When TaSi (P$\bar{6}$m2) is calculated with SCAN, the volume is 15.6 Å³ per atom.